Simulation summary

Formula & Symmetry & Method & Remark & Highest zone-center phonon frequency [cm⁻¹] \\
\hline
CaRhGa & P4/nmm & r²SCAN & without LO-TO splitting & 238 \\